First-principles data

When the (001) facet of bcc Ta (slab thickness = 11.5 Å) is calculated with PBEsol, the vacuum work function is 3.89 eV. In the lab, it shows a work function of 4.15 eV (single crystal, (001) face).